Simulation summary

Q: What does r²SCAN+rVV10 give for wurtzite Al0.75Sc0.25N with Ti on 12.5% of the cation sites and compensating vacancies on 4.17% of the cation sites (stress-free, one quasi-random Al28Sc12Ti6N48 cell)?
A: The longitudinal sound speed along c at open circuit is 8.28 km/s.